The complex formed by a copper interstitial and silicon incorporated on the hafnium sublattice in baddeleyite-type HfO2 (+2 charge state, S = 1/2, symmetry close to C1) was studied in PBEsol on HSE06 geometries, where its N↑ − N↓ summed over all Cu atoms equals 0.53 electrons, its N↑ − N↓ summed over all Hf atoms equals 0.00 electrons, its N↑ − N↓ summed over all O atoms equals 0.47 electrons and its N↑ − N↓ summed over all Si atoms equals 0.00 electrons.
The complex formed by sulfur incorporated on the oxygen sublattice and gallium incorporated on the silicon sublattice in alpha-quartz SiO2 (charge +2, spin 1/2, about C1 symmetry, nucleus: O with 2 Si at 1.62 Å, 2.86 Å from the atom with the most spin) was studied in PBEsol on HSE06 geometries, where its isotropic hyperfine parameter a for ¹⁷O equals -12.8 MHz, its anisotropic ¹⁷O hyperfine coupling constant b (A∥ = a + 2b) equals -5.21 MHz, its nuclear quadrupole coupling constant of ¹⁷O equals -5.03 MHz and its Voronoi atomic spin population ρ equals 0.037 electrons.
Within binary-encounter-Bethe (BEB) theory on G0W0 levels//ωB97X-D3(BJ), gaseous SeMe(NCO) (name: (isocyanato)(methyl)selenium) (remark: not checked against measurements) is found to have an electron collisional ionisation rate coefficient in a Maxwellian plasma with kT_e = 2 eV of 3.9e-16 m³/s, an electron collisional ionisation rate coefficient in a Maxwellian plasma with kT_e = 3 eV of 2.7e-15 m³/s, an electron collisional ionisation rate coefficient in a Maxwellian plasma with kT_e = 5 eV of 1.6e-14 m³/s and an electron collisional ionisation rate coefficient in a Maxwellian plasma with kT_e = 10 eV of 8.2e-14 m³/s.
The complex formed by a fluorine interstitial and vanadium incorporated on the silicon sublattice in 4H-SiC (4H polytype, charge +1, spin 1/2, on the quasi-cubic site of Si, about C1 symmetry, nucleus: C with 3 Si at 1.85 to 1.87 Å and 1 V at 1.96 Å, 1.96 Å from the atom with the most spin) was studied in r2SCAN on HSE06 geometries, where its Voronoi atomic spin population ρ equals -0.008 electrons.
Within r2SCAN, an O atom (bonded to 3 Ga; 3.88 Å from the defect) at interstitial H (charge +1; as a hydroxyl; nearest metals Zn at 2.4 Å, Ga at 2.5 Å, Ga at 2.8 Å, Ga at 2.8 Å and Ga at 2.9 Å) in gallium zinc oxide (amorphous, 2 Ga per 1 Zn) (remark: such values missed their lab check; a learned potential made the glass; includes a lasting rearrangement of the glass) is found to have a C_Q(¹⁷O) of 4.38 MHz and an electric-field-gradient (EFG) asymmetry η of 0.59.
A C atom (in C6H18N3V; bonded to 3 H and N; one of 6 alike) of the adsorbed product of the step Si-H* + V(NMe2)4 → Si-V(NMe2)3* + HNMe2 on dimerized Si(100) (2×1) with a monolayer of H, one on each dimer atom (θ = 0.85 nm⁻²) was studied in PBEsol ΔSCF on r2SCAN+rVV10 geometries (remark: not checked against measurements; the product may have lower forms), where its C 1s CLS relative to C coordinated to 4 H in an isolated CH4 molecule equals -0.27 eV.
P on O's site in tetragonal PbTiO3 (P4mm) (on the 2c site with 2 Ti neighbours at a mean 1.97 Å) was studied in HSE06 (remark: the host's gap is unsure; not checked against measurements), where its transition level (-/5+) above Ev equals 1.81 eV and its transition level (-/5+) below Ec equals 1.30 eV.
Within HSE06, a Ge vacancy near the SiO2/Si0.5Ge0.5(001) interface (Si0.5Ge0.5 strained to Si) (2.1 Å deep in Si0.5Ge0.5 from interface 1, site coordinated by 2 Ge and 2 Si) (remark: one site in one model; shallow levels aren't counted; the defect moves or rebonds away from this site; includes a wider rearrangement of the stack; the carrier is trapped on other atoms nearby; its rebonding leaves an atom further out short of a bond) is found to have a thermodynamically stable charge state for EF at the Si0.5Ge0.5 valence band maximum of 0.00 e and a charge state with the lowest formation energy for EF at the CBM of Si0.5Ge0.5 of -2 e.
Within PBE0-D3(BJ)/SMD//B3LYP-D4, the formation of H2SO4 and Ge(OH)(GeH3)2(OGeH3) from S(O)2(OH)(OOH) and Ge(OH)(GeH3)3 in aqueous solution (purely implicit solvation in pure water, undissociated molecules at 1 M) (remark: checked against only a few measurements) is found to have a reaction free energy at 25 °C of -368.3 kJ/mol.
Within optB88-vdW//rev-vdW-DF2, the dissociation of adsorbed (CH3)2NNH2 into adsorbed CH3N(CH2)NH2 and H on Ir(111) with 1.9 preadsorbed Cp ligands per nm² (surface cell area 1.61 nm²) (remark: the same calculation in rev-vdW-DF2 missed its lab check on clean surfaces' barriers; the layer has a lower arrangement that the search missed) is found to have a transition-state energy relative to the adsorbed reactant of 0.89 eV.
Within r2SCAN+rVV10//rev-vdW-DF2, the Co(CH2CHCH2)(CO)3* → Co(CH2CHCH)(CO)3* + H* step on Si-terminated CoSi2(111) at a CH3 precoverage of 5.4 nm⁻² (surface cell area 1.49 nm²) (remark: the same calculation in rev-vdW-DF2 missed its lab check on clean surfaces' barriers; the surface itself rearranges) is found to have a transition-state energy relative to the adsorbed reactant of 1.36 eV.
Within HSE06, Zr on La's site next to a vacancy of O in hexagonal La2O3 (P-3m1) (charge -2, spin 3/2, on the O site with 4 La at a mean 2.39 Å, about C3v symmetry, nucleus: La with 7 O at 2.39 to 2.79 Å, 3.87 Å from the atom with the most spin, mean of 3 alike) is found to have a Voronoi atomic spin population ρ of 0.029 electrons, a p-projected spin magnetization within the atom's PAW sphere of 0.001 electrons, an integrated d spin density inside the atomic PAW sphere of 0.012 electrons and a f-orbital spin population in the atom's PAW sphere of 0.005 electrons.
the 6-cation-layer free-standing (100) slab of α-PbO2-structured GeO2 (Pbcn) (1 adsorbed H2O per face per 25 Å² surface unit cell, indices based on a 4.3 × 5.3 × 4.8 Å unit cell) was studied in r2SCAN+rVV10 (remark: not checked against measurements), where its average net cation charge from Bader analysis in cation layer 1 from the surface, mean of both surfaces equals 2.52 e, its average net cation charge from Bader analysis in cation layer 2 from the surface, mean of both surfaces equals 2.58 e and its average net cation charge from Bader analysis in cation layer 3 from the surface, mean of both surfaces equals 2.58 e.
The complex formed by tantalum incorporated on the hafnium sublattice and scandium incorporated on the hafnium sublattice in HfZrO4 (Pc) (polar orthorhombic phase, Hf and Zr in alternate (001) planes, charge -1, spin 1/2, about C1 symmetry, nucleus: Zr with 7 O at 2.04 to 2.26 Å, 3.44 Å from the atom with the most spin) was studied in r2SCAN on HSE06 geometries (remark: hardly checked against measurements for such a metal; the isotropic part lacks core polarization; in a test radical the isotropic part was over 25% off the all-electron value), where its ⁹¹Zr dipolar hyperfine term T (A∥ = a_iso + 2T) equals -0.65 MHz.
Within transition-state theory on r2SCAN+rVV10 with PBEsol's prefactor, a single platinum adatom at an A-type step, with its square microfacet, on Ti(0001) (remark: this method missed its lab check on barriers; the search for paths was incomplete) is found to have a per-path rate constant for hopping along the foot of the step at 25 °C of 12000 s⁻¹, a per-path rate constant for hopping along the foot of the step at 100 °C of 540000 s⁻¹, a per-path rate constant for hopping along the foot of the step at 250 °C of 4.2e+07 s⁻¹ and a per-path rate constant for hopping along the foot of the step at 400 °C of 4.7e+08 s⁻¹.
Within r2SCAN on PBEsol geometries, substitutional Bi (Nb site) at the 1/2⟨111⟩ dislocation of edge character in Nb (Im-3m) (Burgers vector b = 1/2⟨111⟩, ξ = ⟨112⟩, glide on (110), linear defect density of 1 per 8.0 Å) (remark: this method missed its lab check in other metals) is found to have an Eb to the dislocation, positive if attractive of 0.21 eV.
Within r2SCAN with HSE06 band edges, Fe on Zn's site in zinc-blende ZnS (F-43m) (remark: such peaks were too low in GaN; this method missed its lab check on levels) is found to have a PL band maximum ħω_max for radiative capture of a CBM electron in charge state +1 of 2.03 eV.
Li on Mg's site next to N on O's site in MgO (Fm-3m) (charge -1, spin 1/2, about C4v symmetry, nucleus: O with 1 Li at 2.04 Å and 5 Mg at 2.04 to 2.08 Å, 4.27 Å from the atom with the most spin) was studied in PBEsol on HSE06 geometries, where its isotropic hyperfine parameter a for ¹⁷O equals -0.65 MHz, its anisotropic ¹⁷O hyperfine coupling constant b (A∥ = a + 2b) equals -0.49 MHz, its nuclear quadrupole coupling constant of ¹⁷O equals 0.57 MHz and its Voronoi atomic spin population ρ equals 0.002 electrons.
Within r2SCAN+rVV10, the reaction Si-O + HCl → Si-Cl + H-O of one molecule with one Si-O bond in amorphous phase of Zn2SiO4 (scission of one typical 1.63 Å bond, first shell of attacked Si: 4 O, of departing O: 1 Si + 2 Zn, O-centered angles involving this bond 122° and 129°) (remark: this method missed its lab check on reaction energies; a learned potential made the glass; other bonds change too; the search is unsure in glasses with a metal; the molecule falls apart with no barrier) is found to have a Gibbs free energy of reaction at 25 °C with each gas at 1 bar of 2.12 eV, a Gibbs free energy of reaction at 400 °C with each gas at 1 bar of 2.72 eV and a Gibbs free energy of reaction at 900 °C with each gas at 1 bar of 3.50 eV.
Within optB88-vdW//rev-vdW-DF2, adsorbed SiF on tetragonal WSi2(112) (Si termination, 12.1 O/nm² preadsorbed) (surface cell area 1.24 nm²) (remark: the same calculation in rev-vdW-DF2 missed its lab check on clean surfaces; the surface itself rearranges; the layer rearranges into a higher form than its reference, and a lower one may exist; an adsorbed state may be short-lived; may include a further rebuilding of the surface) is found to have a formation energy E_f with respect to gaseous HF, SiH4 and H2 of -0.56 eV and an E_ads − E_ads(clean surface), positive if weaker of 0.62 eV.
a silicon vacancy (V_Si) in the vicinity of the Si(111)-SiO2 interface (Δz = 1.9 Å into Si from interface 1, site with coordination 4 (all Si)) was studied in r2SCAN (remark: one site in one model; one charge is only metastable; a nearby site is lower; a lower state of another sort isn't counted; the same calculation in HSE06 missed its lab check), where its energy of the +1/0 charge transition level above the valence-band maximum of silicon equals -0.02 eV and its energy of the 0/-1 charge transition level above the valence-band maximum of silicon equals 0.80 eV.
An O atom (bonded to 3 In at 2.03 to 2.10 Å) in amorphous mixed oxide of indium, gallium and zinc in the atomic proportions 3:1:1 (defect-free, melt-quenched sample 8) was studied in HSE06 on r2SCAN geometries (remark: such values missed their lab check; a learned potential made the glass), where its C_Q(¹⁷O) equals 4.54 MHz.
the second intermediate in the aqueous oxidation of the Si-H bond of SiF3-H by H2O2 with NH3 (3 further explicit waters, etchant at 1 mol/L, its parts already together, multistep oxidation; at this point: adduct) was studied in B3LYP-D4/C-PCM, where its d(Si–H) for the bond to the leaving group equals 1.490 Å.
Within r2SCAN, Si-doped m-Hf0.25Zr0.75O2 (P21/c), 3.12 cat% Si (no applied stress, one SQS realization with cell contents Zr24Hf7SiO64) (remark: not checked against measurements) is found to have a total energy relative to the ferroelectric orthorhombic phase (Pca21) of -52.7 meV per formula unit.